At the r2SCAN meta-GGA level, a selenium atom occupying an antimony lattice site (SeSb) (site 4 of 4) in InGa$_{5}$Sb$_{6}$ in R3 (substituted fraction x = 1/24) shows a lattice constant a of 7.585 Å, a c of 21.57 Å, a ⟨d$_{NN}$⟩ (dopant site, 4-fold coordination) of 2.662 Å and a relative variation of the volume per atom of 0.203 %.
At the DFT (PBEsol) level, a lanthanum atom occupying a uranium lattice site (LaU) (18-fold site) in UCo$_{4}$B in P6/mmm (substituted fraction x = 1/6) (remark: doubtful) shows a lattice constant a of 4.835 Å, a c of 6.836 Å, a ⟨d$_{NN}$⟩ (dopant site, 18-fold coordination) of 2.868 Å and a relative variation of the volume per atom of 1.296 %.
At the DFT-LDA level, a bromine atom occupying a chlorine lattice site (BrCl) (site 2 of 2) in Ti$_{2}$HgCl$_{4}$ in P$\bar{1}$ (substituted fraction x = 1/16) (remark: doubtful: it includes the strain energy of another functional's geometry) shows a substitution energy of 0.5 eV.
At the r2SCAN+SOC level, a substitutional yttrium dopant (YPd) in Pd in Fm$\bar{3}$m (substituted fraction x = 1/27) shows a DOS near E$_{F}$ (about ±0.4 eV) of 1.480 states/eV per atom.
According to DFT (PBEsol), Pt8In in I4/mmm has a volume of 15 Å³ per atom.
At the rVV10 level, the (001) surface of UMoC2 in Pnma (5.5 Å film) (remark: doubtful: it includes the strain energy of another functional's geometry) shows a surface energy per unit area of 3.2 J/m2.
At the r2SCAN meta-GGA level, a neutral sulfur vacancy (VS) in NaZnSO$_{4}$F in C2/c (32-atom supercell, referenced to the pure elements) shows an E$_{form}$ of 14.1 eV.
According to PET-MAD-S 1.6 (machine-learned potential), a neutral Ba vacancy in BaSrAl4 in F-43m (24-atom cell, from the pure elements) has an E$_{form}$ of 2.1 eV.
According to HSE06 hybrid DFT, Nb$_{3}$Ag$_{2}$ in Fmmm has a DOS near E$_{F}$ (about ±0.4 eV) of 0.516 states/eV per atom.
According to PET-OMat-S (machine-learned potential), Mg$_{4}$ScSe$_{5}$(100) surface in I4/mmm (7.7-Å-thick slab) has a surface energy per unit area of 0.7 J/m2.
At the PBEsol+DMFT level, a manganese atom occupying a chromium lattice site (MnCr) in Zr$_{3}$CrAl$_{2}$C$_{2}$ in P3m1 (substituted fraction x = 1/4) shows a largest lasting magnetic moment of any d shell in the paramagnetic regime of 1.904 μ_B and a largest instantaneous d-electron local moment of 2.630 μ_B.
At the MS-PBEl level, MnRu5 in Amm2 shows a DOS near E$_{F}$ (about ±0.4 eV) of 0.865 states/eV per atom.
According to DFT (PBEsol), Pb substituting for Co in Co2FeAl in Fm-3m (1 in 16) has a DOS near E$_{F}$ (about ±0.4 eV) of 0.615 states/eV per atom, a spin polarization near E$_{F}$ of -35.20 % and a largest local magnetic moment (spin contribution) of 2.776 μ_B.
At the HSE06 hybrid DFT level, Cs$_{2}$PtHgBr$_{6}$(100) surface in I4/mmm (11.7-Å-thick slab) shows an electron affinity (EA) of 4.3 eV.
According to r2SCAN+rVV10, a neutral strontium vacancy (VSr) in Sr$_{2}$NH in R$\bar{3}$m (calculated in a cell of 28 atoms) has a total spin magnetic moment of the cell of 2 μ_B and a largest local magnetic moment (spin contribution) of 0.595 μ_B.
At the rigid-ion Morse (force field) level, clinopyroxene SrCoGe$_{2}$O$_{6}$(001) surface (10.5-Å-thick slab) shows a surface energy per unit area of 1.2 J/m2.
According to r2SCAN meta-GGA, a cadmium atom occupying a palladium lattice site (CdPd) (site 1 of 2) in D022 NbPd$_{3}$ (substituted fraction x = 1/27) has a substitution energy of 0.8 eV.
According to r2SCAN meta-GGA, Ba$_{3}$Bi$_{4}$O$_{12}$ in Im$\bar{3}$ (remark: doubtful) has a DOS near E$_{F}$ (about ±0.4 eV) of 0.073 states/eV per atom.
According to HSE12s, IrRh$_{3}$(111) surface in Pm$\bar{3}$m (4.4-Å-thick slab) has a DOS near E$_{F}$ (about ±0.2 eV) of 0.967 states/eV per atom.
According to r2SCAN meta-GGA, a nickel atom occupying a zinc lattice site (NiZn) (site 2 of 3) in 6H-ZnS (substituted fraction x = 1/18) has a total spin magnetic moment of the cell of 2 μ_B and a largest local magnetic moment (spin contribution) of 1.376 μ_B.
According to r2SCAN meta-GGA, Al substituting for Zn in ZnGa2O4 in Imma (1 in 4) (remark: doubtful) has a substitution energy of -2.3 eV.
According to DFT (PBEsol), a (001) film of HfTi2Sb (about 8 Å thick (on the ordered crystal's own axes), with Ta for the outermost Ti) has a mean distance to the closest neighbouring atom of 2.786 Å, a z$_{max}$ − z$_{min}$ of the atomic positions of 6.607 Å and a distance from a substituted site to the nearest host atom in the film of 2.659 Å.
At the MS-B86bl level, a (001) surface slab of BaAuGa$_{2}$ (ca. 14 Å thick, in the ordered crystal's own setting, outermost Ga sites occupied by In) shows a DOS near E$_{F}$ (about ±0.2 eV) of 0.618 states/eV per atom.
At the DFT (PBEsol) level, a rhenium atom occupying a hafnium lattice site (ReHf) in scheelite-type HfGeO$_{4}$ (substituted fraction x = 1/10) shows a total spin magnetic moment of the cell of 1 μ_B and a largest local magnetic moment (spin contribution) of 0.598 μ_B.